First-principles data

- tantalum molybdenum gallium carbide (TaMo₇Ga₄C₄) in C2/m, short dopant–dopant distance: r2SCAN+SOC near-Fermi-level density of states (DOS, window half-width ≈ 0.4 eV) 0.545 states/eV per atom
- Fe₅Pd₇ intermetallic in C2/m: MEAM (force field) modulus of rigidity (Hill average) 44.43 GPa, modulus of elasticity (Hill average) 122.5 GPa, Poisson's ratio (Hill) 0.379, longitudinal sound speed in the polycrystalline material 4.711 km s⁻¹, aggregate shear-wave velocity VS 2.081 km s⁻¹, Debye temperature derived from elastic moduli 291.5 K
- TiV₃ intermetallic in Cmcm: GGA-PBEsol ΔHf 0.06 eV atom⁻¹
- Cu₈GaAl₂ intermetallic in P1̄, (100) surface plane, 3.5 Å slab: HSE06 (remark: doubtful: it includes the strain energy of another functional's geometry) γ_surf 1.53 J m⁻²